We ran DFT (r2SCAN) on Ru3CdSiGe (I4/mmm) (on the lattice of Ru3ZnSiGe) and found that its electronic DOS in a window of about ±0.4 eV centered on the Fermi energy is 0.517 states/eV per atom.